DD-PBE0 on HSE06 geometries predicts that a Te substitutional on O (TeO) in monoclinic ZrO$_{2}$ [P2$_{1}$/c] (charge -1, spin 1/2, on the O site with 3 Zr at a mean 2.09 Å, about C1 symmetry, nucleus: O with 4 Zr at 2.14 to 2.28 Å, 2.25 Å from the atom with the most spin) has a ¹⁷O isotropic hyperfine coupling constant of 2.01 MHz, an anisotropic ¹⁷O hyperfine coupling constant b (A∥ = a + 2b) of -2.27 MHz, an eQV_zz/h at the ¹⁷O nucleus of -0.86 MHz and a spin density integrated over the atom's Voronoi cell of 0.027 electrons.

DD-PBE0 gives the Cl_O defect in a-In-Ga-Zn-O with a cation ratio of In:Ga:Zn = 10:1:1 (on O site, pre-defect bond distances 1.86 Å to Ga and 2.18/2.24/2.28 Å to In) (remark: a learned potential made the glass; not checked against measurements; one site in one model; includes a lasting rearrangement of the glass) a Fermi level, counted upwards from the conduction band minimum, at which the ion takes two electrons and parts into a neutral O vacancy and a distant ion (charge +1) of 0.37 eV.

B3LYP-D4/C-PCM gives the aqueous oxidation of the Ge-H bond of GeH2(GeH3)-H (a cluster model of germanium) by H2SO5 (3 further explicit waters, etchant at 1 mol/L, its parts already together, one-step oxidation) (remark: this method missed its lab check; B3LYP-D4 and ωB97M-V disagree, so the saddle may be misplaced; ωB97M-V's barriers for Ge and SiGe are far above those from measured etch rates) a free energy rise between the two structures that determine the ωB97M-V barrier (25 °C) of 86.8 kJ mol⁻¹.

HSE06 ΔSCF on r2SCAN+rVV10 geometries gives a surface Hf atom (bonded to 5 O, and to O of the adsorbate; 1.9 Å below the adsorbate-free surface's top heavy atom) beside reacted H2O (split into OH (on Hf) and H (on O)) on bare a-HfO$_{2}$ (at a coverage of 0.84/nm²) (remark: its lab check passed, but had no case like this; one small patch, and a learned potential made the glass; its calibration, in a metal, may not carry over; other products may be lower; less sure for a transition metal in a compound) a Hf 4f7/2 binding energy (referenced to the vacuum level of the adsorbate-free surface, calibrated to one measured line) of 21.66 eV.

r2SCAN with HSE06 band edges predicts that a Nb substitutional on Al (NbAl) in cubic ordered Ga$_{0.25}$Al$_{0.75}$P [P-43m] (ordered alloy, elemental reference states for all atomic chemical potentials) (remark: not checked against measurements) has a formation energy with the Fermi level at midgap of 2.08 eV and a preferred defect charge q with the electron chemical potential at mid-gap of 0.00 e.

binary-encounter-Bethe (BEB) theory on G0W0 levels//ωB97X-D3(BJ) predicts that gaseous SnF4(SMe2) (name: (dimethyl sulfide)tetrafluorotin) (remark: not checked against measurements) has a 100 eV total electron ionisation (EI) cross-section of 16.6 Å², a 200 eV total electron ionisation (EI) cross-section of 14.1 Å², a 500 eV total electron ionisation (EI) cross-section of 8.78 Å² and a 1000 eV total electron ionisation (EI) cross-section of 5.45 Å².

harmonic transition-state theory on rev-vdW-DF2 predicts that the loss of one H atom from adsorbed HCOOH to the Mo(321) surface, leaving HCOO* and H*, at a chlorine precoverage of 7.2 atoms per nm² (1.11 nm² surface supercell) (remark: this method missed its lab check on clean surfaces' barriers; the layer rearranges into a higher form than its reference, and a lower one may exist) has a log10 of the forward rate constant in s⁻¹ at 200 °C of 11.4, a log10 of the forward rate constant in s⁻¹ at 300 °C of 11.9 and a log10 of the forward rate constant in s⁻¹ at 400 °C of 12.2.

HSE06 on r2SCAN geometries predicts that an O atom (bonded to 1 In and 2 Ga; 2.75 Å from the defect) at an O vacancy (charge 0; the missing O was bonded to 1 In and 2 Ga; nearest metals Ga at 1.5 Å, In at 1.5 Å, Ga at 2.5 Å, Ga at 3.3 Å and In at 3.4 Å) in amorphous In-Ga-O with In:Ga = 1:2 (remark: such values missed their lab check; a learned potential made the glass) has an oxygen-17 quadrupolar coupling C_Q of 5.18 MHz.

PW6B95-D3(BJ)//ωB97X-D3(BJ) predicts that the reaction of MoH(O)$_{2}$I with H$_{2}$ to form MoH$_{2}$(O)$_{2}$ and HI in the gas phase (remark: the same calculation in ωB97M-V missed its lab check on transition metals' reaction enthalpies) has a reaction enthalpy ΔH$_{r}$ (298 K) of 142.2 kJ mol⁻¹.

rev-vdW-DF2 gives AlCl3 adsorbed on Al-terminated θ-CuAl2(001) precovered with 2.2 Me-amd per nm² (1.83 nm² cell, Me-amd: N,N'-dimethylacetamidinate) (remark: the layer has a lower arrangement that the search missed) a minimum Al-Al bond length between adsorbate and surface of 2.57 Å, a d$_{min}$(Cl–Al), adsorbate Cl to surface Al of 2.44 Å and a maximum Al–Cl bond distance in the adsorbate of 2.32 Å.

DFT-r2SCAN gives SiC [P63mc] (6H polytype, in tension along [10-10], other stresses relaxed) an elastic modulus E in the small-strain limit of 499 GPa.

HSE06 ΔSCF on r2SCAN geometries gives an O atom (of a hydroxyl; neighbours Zn at 1.97 Å (which has 4 O), In at 2.14 Å (5 O), In at 2.55 Å (6 O); H at 0.974 Å; 0.97 Å from the defect) at interstitial H (charge +1; as a hydroxyl; nearest metals Zn at 2.3 Å, Ga at 2.6 Å, In at 2.6 Å, In at 2.7 Å and Ga at 2.9 Å) in a-InGaZnO (In:Ga:Zn = 2:3:1) (remark: a learned potential made the glass; without the cell's charged background, about 0.2 eV higher per unit of positive charge) an O 1s BE shift vs. mean O BE of the defect-free film of 1.54 eV.

HSE06-D3(BJ)//r2SCAN+rVV10 gives the ligand transfer F* + Ga(CH3)3 → CH3* + GaF(CH3)2, which hands CH3 to a top In atom (originally bonded to 6 F) on InF$_{3}$ (01-12) (surface unit cell of 1.17 nm²) (remark: r2SCAN+rVV10 missed its lab check on barriers; a higher saddle may lie on the way; a ligand has nearly transferred in the adsorbed state; a more strongly bound state lies off this path; the barrier may be largely the molecule's release from another site; the saddle may be that of another motion) a highest overall barrier between any state and a later state, with the desorption step counted of 1.51 eV.

PBEsol ΔSCF on r2SCAN+rVV10 geometries gives a C atom (in C2H5; bonded to 3 H and C; one of 2 alike) of reacted AlEt3 (split into C2H5Al (on Pt) and 2 × C2H5 (on Pt)) on bare Pt(111) (coverage 0.94 per nm²) (remark: its lab check passed, but had no case like this; other products may be lower) a C 1s core-level binding energy relative to E$_{F}$ (calibrated against one experimental peak) of 283.62 eV.

r2SCAN molecular dynamics gives the recoil ejection of O from the surface of bare bixbyite Y2O3(111) (kick 25° from the outward normal at a random open azimuth to the O atom, which has 3 O-Y bonds to the surface and is outermost, 1.94 nm² cell at 0 K, one trajectory after a recoil of 12.43 eV) a surface-normal KE of O (t = 5.22 fs) of 9.11 eV, a surface-normal KE of O (t = 10.07 fs) of 7.10 eV, a surface-normal KE of O (t = 15.52 fs) of 4.99 eV, a surface-normal KE of O (t = 22.82 fs) of 3.42 eV, a surface-normal KE of O (t = 30.88 fs) of 2.53 eV and a surface-normal KE of O (t = 40.75 fs) of 1.93 eV.

harmonic transition-state theory on RPBE//rev-vdW-DF2 predicts that the reaction Ti(CH3)2Cp2* → Ti(CH3)2(Cp)* + (Cp)* on Si-terminated C54-TiSi2(111) precovered with 5.5 I per nm² (1.82 nm² surface supercell) (remark: the surface itself rearranges; DFT didn't follow the whole path; may be too fast, as any rise to the separated fragments isn't counted; the reactant is unbound in this method, so this means little) has a log10 of the forward rate constant in s⁻¹ at 200 °C of -9.2, a log10 of the forward rate constant in s⁻¹ at 300 °C of -5.5 and a log10 of the forward rate constant in s⁻¹ at 400 °C of -2.8.

RPBE-D3//r2SCAN+rVV10 predicts that CoCp(CO)2 adsorbed on a free monolayer of MoS2, with one top S in 16 missing (coverage 0.72 per nm², reacted: split into CoC6H5O (unbound) and CO (on Mo), 1 Co-C bond opened and 1 Co-O bond formed) (remark: not checked against measurements; other products may be lower) has an adsorption energy with surface reaction, referenced to the gas-phase molecule (exothermic negative) of -0.61 eV.

PBEsol ΔSCF on r2SCAN+rVV10 geometries gives a C atom (bonded to 3 H and O; one of 4 alike) of intact adsorbed Ti(OMe)4 on bare (010) surface of NiSi (space group Pnma, b < a and b < c) (at a coverage of 0.89/nm²) (remark: not checked against measurements; the thin slab distorts; the surface is metastable, as it has a lower form; partly dissociated, with a bond stretched by over 18%) a core-level C 1s binding-energy shift (relative to C bonded to 3 H and O in gaseous Ti(OMe)4, after adding the adsorbate-free surface's work function) of -0.48 eV.

r2SCAN on r2SCAN+rVV10 geometries gives one Kr atom in amorphous GeSe2 (remark: not checked against measurements; a learned potential made the glass; in some cells counted from a lower form of the glass) a binding energy at the deepest site in the host (free gas as zero, negative if bound, median across 5 cells) of 0.07 eV.

ωB97M-V//ωB97X-D3(BJ) gives gaseous Ni(C2H5)Cl a singlet–triplet gap (E$_{T}$ − E$_{S}$) of 4.6 kJ mol⁻¹.

HSE06 band edges on the r2SCAN+rVV10 line-up predicts that a shorted capacitor with tetragonal (P42/nmc) ZrO$_{2}$(100) meeting the terminal Ta plane of TaN(111) at both interfaces (d = 8 cation planes, strain-clamped to the polar phase, pseudocubic (pc) setting, in-plane 4-fold axis along the polar phase's long axis, rock-salt TaN coherently strained to it, sharp single-domain model) (remark: this method missed its lab check; an electrode reconstructed) has a conduction band offset from the electrode Fermi level, mean of both interfaces of 0.94 eV and a mean VBO of the two electrode interfaces (E$_{F}$ − E$_{V}$) of 4.82 eV.

r2SCAN+rVV10 gives the etch step (*Ge)(*GeH)2Ge• + COF2(g) → (*Ge)(*GeH)2GeF + COF(g) (the dangling bond taking F from COF2) on Ge(110), with one H on each top Ge atom (1.36 nm² cell) (remark: not checked against measurements) a reactant adsorption energy (negative if bound) of -0.18 eV, a reaction energy from separated reactants to separated products of 0.41 eV, a final-state energy relative to the separated reactants (products still adsorbed) of 0.19 eV and a desorption energy E$_{des}$ of the volatile product of 0.22 eV.

HISS gives O vacancy with added H near the amorphous Al$_{2}$O$_{3}$/amorphous InGaZn$_{4}$O$_{7}$ interface (depth in a-Al$_{2}$O$_{3}$ = 0.4 Å, relative to interface 2) (remark: one site in one model; the defect moves or rebonds away from this site; a lower state of another sort isn't counted; an unsure charge correction; a lower structure may be missing; the passivant doesn't stay bonded at the defect; includes a wider rearrangement of the stack; not checked against measurements) a binding energy of H relative to a free H atom (positive if bound), Fermi level at the VBM of amorphous InGaZn$_{4}$O$_{7}$ of 5.38 eV, a detachment energy of hydrogen as a free atom when the Fermi level lies at midgap of amorphous InGaZn$_{4}$O$_{7}$ of 3.69 eV and a binding energy with respect to atomic H (positive = exothermic binding) at E$_{F}$ = E$_{C}$ of amorphous InGaZn$_{4}$O$_{7}$ of 1.99 eV.

r2SCAN+rVV10//rev-vdW-DF2 predicts that the reaction SiH3Cl* → SiH2Cl* + H* on Si-terminated MnP-type RhSi(011) (axes b < a < c) precovered with 4.4 PF3 per nm² (1.58 nm² surface supercell) (remark: the same calculation in rev-vdW-DF2 missed its lab check on clean surfaces' barriers; any barrier to entering the layer is left out; the top lies below the separated reactants or products) has a TS energy vs. gas-phase reactant of -0.37 eV.